Compound	Case	Theory	Remark	Vertical IE [eV]	Adiabatic ionisation energy [eV]
gaseous SiH2(OH)2	name: dihydroxysilane	PBE0-D3(BJ)//ωB97X-D3(BJ)	not checked against measurements	11.32	10.38